- Bi2K4O5 in P-1, triclinic: r2SCAN+rVV10 density ρ 4.92 g/cm³, signed distance to the hull of all other phases (positive above) 3 meV/atom, E_coh per atom 3.63 eV atom⁻¹
- Mg4Cu in C2/m: OFR2 density ρ 2.70 g/cm³
- Ba2Nb5O9 in P4/mmm, tetragonal: r2SCAN density ρ 6.86 g/cm³, signed distance to the hull of all other phases (positive above) -11 meV/atom, E_coh per atom 6.68 eV atom⁻¹, DOS(E_F) 0.14 per eV per atom
- Cu2PrSi in Cmcm, orthorhombic: r2SCAN density ρ 6.77 g/cm³, signed distance to the hull of all other phases (positive above) 47 meV/atom, DOS(E_F) 0.46 per eV per atom
- Pd5Sc6Tc in Cmmm, orthorhombic: r2SCAN density ρ 7.08 g/cm³, signed distance to the hull of all other phases (positive above) -7 meV/atom, E_coh per atom 5.07 eV atom⁻¹, DOS(E_F) 0.57 per eV per atom
- B3Re7 in P63mc, hexagonal: r2SCAN density ρ 18.63 g/cm³, signed distance to the hull of all other phases (positive above) 12 meV/atom, E_coh per atom 7.38 eV atom⁻¹, DOS(E_F) 0.47 per eV per atom [measured: density = 18.63 g/cm³ (hexagonal, theoretical density from lattice)]
- GaSiO3 in P-31m: r2SCAN+rVV10 density ρ 4.27 g/cm³, signed distance to the hull of all other phases (positive above) 43 meV/atom, E_coh per atom 5.79 eV atom⁻¹
- Ba2OTe in P4/nmm, tetragonal: r2SCAN density ρ 5.37 g/cm³, signed distance to the hull of all other phases (positive above) -46 meV/atom, E_coh per atom 4.78 eV atom⁻¹
- YBO3 in P21/c: r2SCAN+rVV10 density ρ 4.17 g/cm³, E_coh per atom 7.23 eV atom⁻¹
- LaMnN2 in I-42d, tetragonal: r2SCAN density ρ 6.57 g/cm³, signed distance to the hull of all other phases (positive above) 217 meV/atom, E_coh per atom 5.11 eV atom⁻¹, DOS(E_F) 0.05 per eV per atom
- BMo3Zn3 in Fd-3m, cubic: r2SCAN density ρ 8.79 g/cm³, E_coh per atom 4.01 eV atom⁻¹, DOS(E_F) 0.582 per eV per atom
- Cl3Sc2 in C2/m, monoclinic: vdW-DF3-opt2 density ρ 2.98 g/cm³, signed distance to the hull of all other phases (positive above) -8 meV/atom